crystal	space group	system	theory	remark	result
gaseous Mn(thd)2	-	thd: 2,2,6,6-tetramethyl-3,5-heptanedionato	ωB97M(2)//PBE0-D3(BJ)	-	energy of the quartet relative to the sextet 77.9 kJ/mol
lone W atom on a substrate-free pristine 1H-WS<sub>2</sub> single layer	-	where the adatom comes to rest	r2SCAN+rVV10	this method missed its lab check	vertical distance from the sheet midplane 3.06 Å
rocksalt magnesia	-	N-on-O substitution, q = -1	r²SCAN	-	mean Bader charge per atom for 6 Mg atoms lying 2.1 Å from the defect center 1.66 e; mean Bader charge per atom for 10 O atoms lying 3.0 Å from the defect center -1.67 e
Li<sub>2</sub>AuSn<sub>2</sub>	I4<sub>1</sub>/amd, tetragonal	after r2SCAN structural relaxation	LAK + Boltzmann transport with a constant relaxation time	the same calculation in r2SCAN missed its lab check on Hall coefficients for a constant mean free path	ordinary low-field Hall coefficient R<sub>H</sub> for B ∥ a at 295 K (negative for electrons) 3.33 ×10⁻¹⁰ m³/C; initial slope dρ_H/dB of the ordinary Hall resistivity at 295 K for B ∥ c (negative if electron-like) 2.28 ×10⁻¹⁰ m³/C; ordinary R<sub>H</sub> at 295 K (low-field limit, directional average, negative if electron-like) 2.98 ×10⁻¹⁰ m³/C
cyclo[C(CH3)(SiCl2)CHCHCHCH] adsorbed on Si-terminated ZrSi2(021) (axes c < a < b)	-	-	r2SCAN+rVV10//rev-vdW-DF2	the same calculation in rev-vdW-DF2 missed its lab check	energy of formation from CH<sub>4</sub>(g), SiH<sub>4</sub>(g), HCl(g) and H<sub>2</sub>(g) 4.06 eV
WSi2	I4/mmm	cleavage on the (101) plane, C11b structure	r²SCAN	this method missed its lab check; leaves out plastic flow and lattice trapping	Griffith fracture toughness K_Ic (min. over crack front orientations) 1.47 MPa m^0.5; maximum Griffith mode-I fracture toughness over crack-front directions 1.48 MPa m^0.5
gaseous V(NEtMe)2	-	name: bis(ethylmethylamido)vanadium	binary-encounter-Bethe (BEB) theory on Hartree-Fock orbitals with an ωB97M-V threshold	not checked against measurements; Hartree-Fock's electronic state may differ from DFT's	electron-impact total ionization cross section (TICS) at 8 eV 0.253 Å²; electron-impact total ionization cross section (TICS) at 10 eV 0.938 Å²; electron-impact total ionization cross section (TICS) at 12 eV 1.90 Å²; electron-impact total ionization cross section (TICS) at 15 eV 3.98 Å²; electron-impact total ionization cross section (TICS) at 20 eV 9.04 Å²; electron-impact total ionization cross section (TICS) at 30 eV 16.7 Å²
O adsorbed on clean NiAl(110), coverage 26.0 nm⁻²	-	0.92 nm² supercell	r2SCAN+rVV10	a rebuilt layer, which a real surface needn't reach	pre-modification mean Bader charge of surface Ni that becomes bonded to 1 added O -1.78 e; post-modification mean Bader charge of surface Ni bound to 1 added O -0.04 e; pre-modification average Ni–Al back-bond distance (bonds that remain unbroken) at surface Ni sites that bind 1 added O 2.458 Å; post-modification average Ni–Al back-bond distance (unbroken bonds) at surface Ni sites with 1 added O 2.538 Å